DFT results

crystal, case, method, remark, "filled Kohn–Sham defect state relative to the conduction-band bottom, charge -1, hydroxyl neighbouring two trapped electrons [eV]"
interstitial H in a non-crystalline In-Mg-Zn mixed oxide (In:Mg:Zn = 3:1:2 by moles of metal), site mean, HSE06, "a learned potential made the glass; not checked against measurements; leaves out levels buried in the valence band, so may be too shallow; some of its traps are shallow in r2SCAN, and may ionise in a larger cell", -0.80